First-principles data

compound	symmetry	case	theory	remark	calculated bandgap energy [eV]	measured
rock-salt GaN	Fm-3m	ε_biax = -3% in the (001) plane	HSE06@PBE	doubtful: the step to a band edge, which was taken from another method's bands, may not hold here	1.36	unstrained GaN (wurtzite, P63mc): band gap 3.44 eV (300 K)